DFT results

HSE06 with r²SCAN's spin-orbit shift gives monolayer SnSe stacked on monolayer SnSe2 (remark: unreliable, as it has next to no gap) a theoretical lower sheet's gap of 1.45 eV and a theoretical upper sheet's gap of 1.51 eV.
HSE06 with r²SCAN's spin-orbit shift predicts that monolayer WSe2 stacked on monolayer MoSeTe has a theoretical lower sheet's gap of 1.59 eV and a theoretical upper sheet's gap of 1.72 eV.
HSE06 with r²SCAN's spin-orbit shift predicts that Mo0.25W0.75S2 on WSTe has a theoretical lower sheet's gap of 1.65 eV and a theoretical upper sheet's gap of 2.05 eV.
HSE06 with r²SCAN's spin-orbit shift gives monolayer PtTe2 stacked on monolayer WSeS a theoretical lower sheet's gap of 1.90 eV and a theoretical upper sheet's gap of 0.646 eV.
HSE06 with r²SCAN's spin-orbit shift predicts that LaOBr on MoSi2N4 has a theoretical lower sheet's gap of 2.40 eV and a theoretical upper sheet's gap of 5.54 eV.
HSE06 with r²SCAN's spin-orbit shift predicts that monolayer PtTe2 stacked on monolayer HfS3 (remark: unreliable, as it has next to no gap) has a theoretical lower sheet's gap of 1.94 eV and a theoretical upper sheet's gap of 0.646 eV.
HSE06 with r²SCAN's spin-orbit shift gives monolayer PtS2 stacked on monolayer ZrS2 a theoretical lower sheet's gap of 1.98 eV and a theoretical upper sheet's gap of 2.62 eV.
HSE06 with r²SCAN's spin-orbit shift predicts that MoTe2 on Mo0.75W0.25Te2 has a theoretical lower sheet's gap of 1.33 eV and a theoretical upper sheet's gap of 1.37 eV.
HSE06 with r²SCAN's spin-orbit shift predicts that monolayer SnSe2 stacked on monolayer GaS has a theoretical lower sheet's gap of 3.30 eV and a theoretical upper sheet's gap of 1.45 eV.
HSE06 with r²SCAN's spin-orbit shift gives MoTe2 on PtTe2 a theoretical lower sheet's gap of 0.646 eV and a theoretical upper sheet's gap of 1.37 eV.
HSE06 with r²SCAN's spin-orbit shift gives monolayer In2Se3-tet stacked on monolayer HfS2 a theoretical lower sheet's gap of 2.01 eV and a theoretical upper sheet's gap of 1.50 eV.
HSE06 with r²SCAN's spin-orbit shift predicts that MoTeSe on PtTe2 has a theoretical lower sheet's gap of 0.646 eV and a theoretical upper sheet's gap of 1.59 eV.
HSE06 with r²SCAN's spin-orbit shift gives monolayer CH stacked on monolayer W0.5Mo0.5S2 a theoretical lower sheet's gap of 2.05 eV and a theoretical upper sheet's gap of 4.32 eV.
HSE06 with r²SCAN's spin-orbit shift gives BiClTe on TiNBr a theoretical lower sheet's gap of 1.60 eV and a theoretical upper sheet's gap of 1.54 eV.
HSE06 with r²SCAN's spin-orbit shift gives monolayer MgPSe3 stacked on monolayer MgAl2S4 a theoretical lower sheet's gap of 3.02 eV and a theoretical upper sheet's gap of 3.04 eV.
HSE06 with r²SCAN's spin-orbit shift predicts that monolayer phosphorene stacked on monolayer SiH has a theoretical lower sheet's gap of 2.91 eV and a theoretical upper sheet's gap of 1.55 eV.
HSE06 with r²SCAN's spin-orbit shift gives monolayer phosphorene stacked on monolayer SnSe a theoretical lower sheet's gap of 1.51 eV and a theoretical upper sheet's gap of 1.55 eV.
HSE06 with r²SCAN's spin-orbit shift predicts that monolayer AlOCl stacked on monolayer BiClTe has a theoretical lower sheet's gap of 1.54 eV and a theoretical upper sheet's gap of 7.51 eV.
HSE06 with r²SCAN's spin-orbit shift gives monolayer PtTeS stacked on monolayer W0.25Mo0.75Te2 (remark: unreliable, as it has next to no gap) a theoretical lower sheet's gap of 1.33 eV and a theoretical upper sheet's gap of 1.23 eV.
HSE06 with r²SCAN's spin-orbit shift predicts that WSe2 on SnSe2 has a theoretical lower sheet's gap of 1.45 eV and a theoretical upper sheet's gap of 1.72 eV.
HSE06 with r²SCAN's spin-orbit shift predicts that monolayer MoSSe stacked on monolayer WTeSe has a theoretical lower sheet's gap of 1.49 eV and a theoretical upper sheet's gap of 1.94 eV.
HSE06 with r²SCAN's spin-orbit shift gives ZrS2 on WS2 a theoretical lower sheet's gap of 2.04 eV and a theoretical upper sheet's gap of 1.98 eV.
HSE06 with r²SCAN's spin-orbit shift gives monolayer HfS2 stacked on monolayer MoTeS a theoretical lower sheet's gap of 1.49 eV and a theoretical upper sheet's gap of 2.01 eV.
HSE06 with r²SCAN's spin-orbit shift predicts that MoSeTe on PtSSe has a theoretical lower sheet's gap of 2.11 eV and a theoretical upper sheet's gap of 1.59 eV.
HSE06 with r²SCAN's spin-orbit shift gives MoSSe on Mo0.25W0.75Te2 a theoretical lower sheet's gap of 1.22 eV and a theoretical upper sheet's gap of 1.94 eV.
HSE06 with r²SCAN's spin-orbit shift gives monolayer PbI2 stacked on monolayer SnSe2 a theoretical lower sheet's gap of 1.45 eV and a theoretical upper sheet's gap of 2.54 eV.
HSE06 with r²SCAN's spin-orbit shift gives monolayer SnS stacked on monolayer MoSSe a theoretical lower sheet's gap of 1.94 eV and a theoretical upper sheet's gap of 2.13 eV.
HSE06 with r²SCAN's spin-orbit shift predicts that ScOBr on HfSe2 has a theoretical lower sheet's gap of 1.13 eV and a theoretical upper sheet's gap of 4.83 eV.
HSE06 with r²SCAN's spin-orbit shift predicts that monolayer WS2 stacked on monolayer MoTeSe has a theoretical lower sheet's gap of 1.59 eV and a theoretical upper sheet's gap of 2.04 eV.
HSE06 with r²SCAN's spin-orbit shift predicts that monolayer HfSe3 stacked on monolayer MoS2 has a theoretical lower sheet's gap of 2.07 eV and a theoretical upper sheet's gap of 1.05 eV.
HSE06 with r²SCAN's spin-orbit shift predicts that InSe on WSe2 has a theoretical lower sheet's gap of 1.72 eV and a theoretical upper sheet's gap of 2.39 eV.
HSE06 with r²SCAN's spin-orbit shift predicts that monolayer CdCl2 stacked on monolayer SnSe2 has a theoretical lower sheet's gap of 1.45 eV and a theoretical upper sheet's gap of 5.39 eV.